O vacancy plus H close to the interface between monoclinic-phase HfO$_{2}$(001) and amorphous SiO$_{2}$, 0.5 Å from interface 2, on the monoclinic HfO$_{2}$ side by HSE06 hybrid DFT (remark: one site in one model; a metastable level; the passivant doesn't stay bonded at the defect; includes a wider rearrangement of the stack; its depth differs with its charge; this method missed its lab check) -> transition level above valence band of monoclinic HfO2 (+3/+2) 3.11 eV, transition level above valence band of monoclinic HfO2 (+2/+1) 2.04 eV